Simulation summary

Task: estimate the optB88-vdW//r²SCAN+rVV10 result for the reaction [CHO2]* + HfCl4 → Cl* + [CHO2]HfCl3 at a full inhibitor layer of HCOOH (bound by HCOOH + OH* → CHO2* + H2O; 4.1 per nm²), less one molecule per cell, on amorphous SiO2 with 4.1 OH per nm² (1.45 nm² cell) (remark: not checked against measurements; one patch of a glass that a learned potential made; the slab has a lower form).
Answer: reaction energy from the separated reactants to the adsorbed products -0.96 eV and energy of the separated products relative to the separated reactants 0.23 eV

Q: What does optB88-vdW//rev-vdW-DF2 give for the surface reaction CHC(CH)N(a) → CHCCH(a) + N(a) on the Si termination of CoSi2(111) in the presence of 16.1 preadsorbed Si atoms per nm² (simulation cell of 1.12 nm² in the surface plane) (remark: not checked against measurements; the surface itself rearranges; the products may have a lower form, or attract)?
A: The reaction energy at infinite separation of the adsorbed species is -0.43 eV.

Q: What does rev-vdW-DF2 give for *CF4 → *CF3 + *F over Ir(111) (remark: not checked against measurements)?
A: The reaction energy at infinite separation of the adsorbed species is -0.13 eV.

Q: What does RPBE//rev-vdW-DF2 give for the conversion of adsorbed CHC(O)CHCO and adsorbed oxygen into adsorbed CC(O)CHCO and adsorbed OH on Ru(10-11) (remark: not checked against measurements)?
A: The reaction energy at infinite separation of the adsorbed species is 0.30 eV.

Task: estimate the optB88-vdW//rev-vdW-DF2 result for *MoCl4 → *MoCl3 + *Cl over Mo(110) (remark: this method puts whole depositions too far uphill).
Answer: reaction energy at infinite separation of the adsorbed species 0.23 eV

Task: estimate the HSE06-D3(BJ)//r²SCAN+rVV10 result for the reaction Ge2H6(g) → Ge2H5* + H* (dissociative adsorption) at two bonded surface atoms (bare Si and bare Si) on H-covered Si(110) surface, apart from the reacting sites (1.25 nm² slab cell) (remark: not checked against measurements; other bonds change too; the product isn't quite the equation's).
Answer: energy change on going from the separated reactants to the product -1.51 eV

Q: What does optB88-vdW//rev-vdW-DF2 give for the reaction Co(Me-amd)* → Co* + Me-amd* on Al/Co-terminated CoAl(110) (Me-amd: N,N'-dimethylacetamidinate) (remark: this method puts whole depositions too far uphill; the program warned about an electronic state)?
A: The reaction energy at infinite separation of the adsorbed species is -0.23 eV.

Q: What does r²SCAN+rVV10 give for the reaction HfCl4 → HfCl3* + Cl* at a full inhibitor layer of aniline (bound by aniline → C6H6N* + ½ H2; 3.9 per nm²) on bare Cu(100) (1.01 nm² cell) (remark: not checked against measurements; the inhibitors move aside, over an unknown barrier)?
A: The reaction energy from the separated reactants to the adsorbed products is -0.55 eV.

Q: What does rev-vdW-DF2//r²SCAN+rVV10 give for the reaction Si2Cl6 → SiCl3* + SiCl3* (dissociative adsorption; SiCl3 = trichlorosilyl) on bare β-Si3N4(0001) (periodic cell with a 1.50 nm² cross section) (remark: not checked against measurements; other bonds change too)?
A: The relative energy of the product (non-interacting reactants taken as zero) is -4.94 eV.

Task: estimate the r²SCAN+rVV10 result for the reaction Hf(NO3)4 → HfN4O12* (with its ring open) at a full inhibitor layer of bis(dimethylamino)dimethylsilane (bound by SiMe2(NMe2)2 → SiC4H12N* + C2H6N*; 1.3 per nm²), less one molecule per cell, on W (110), bare (lateral cell area: 1.48 nm²) (remark: not checked against measurements; a product has no bond to the surface, and might desorb; other bonds change too).
Answer: reaction energy from the separated reactants to the adsorbed products -19.16 eV

Q: What does r²SCAN+rVV10//rev-vdW-DF2 give for the surface reaction CHCHCH_ads → C2H2_ads + CH_ads on NiSi2(111), Si termination (remark: not checked against measurements)?
A: The reaction energy at infinite separation of the adsorbed species is 1.31 eV.

Task: estimate the rev-vdW-DF2 result for the reaction MoO2Cl2* + Si* → MoO2Cl* + SiCl* on Si-terminated Mo3Si(110) (remark: this method puts whole depositions too far uphill).
Answer: reaction energy at infinite separation of the adsorbed species 0.01 eV